Computed values

r2SCAN on r2SCAN+rVV10 geometries run on dehydrated amorphous SiO2 surface exposing strained silicon atoms and bearing 1.4 free OH groups per square nanometer, reacted MoOCl4 (inserted into a surface Si-O bond), coverage 0.69 × 10¹⁴ cm⁻² (remark: one small patch, and a learned potential made the glass; the surface is metastable, as it has a lower form; other products may be lower) finished: shift of the vacuum level by the adsorbate (relative to the adsorbate-free surface) = 0.22 eV
r2SCAN on r2SCAN+rVV10 geometries run on Si(110), with one H on each top Si atom, reacted acetic acid (turned into C2H5O2 (with H from the slab, on Si)), coverage 0.80 per nm² (remark: other products may be lower) finished: shift of the vacuum level by the adsorbate (relative to the adsorbate-free surface) = -0.19 eV
r2SCAN on r2SCAN+rVV10 geometries run on amorphous Al2O3 with a surface OH density of 7.2 nm⁻², intact adsorbed hexafluoroacetylacetone (enol), coverage 0.90 × 10¹⁴ cm⁻² (remark: one small patch, and a learned potential made the glass; the surface is metastable, as it has a lower form) finished: shift of the vacuum level by the adsorbate (relative to the adsorbate-free surface) = 0.07 eV
r2SCAN on r2SCAN+rVV10 geometries run on bare monoclinic-phase HfO2 (001) substrate, reacted O3 (split into O2 (on Hf) and O (on Hf and O)), coverage 0.95 × 10¹⁴ cm⁻² (remark: the surface is metastable, as it has a lower form; other products may be lower) finished: shift of the vacuum level by the adsorbate (relative to the adsorbate-free surface) = 0.32 eV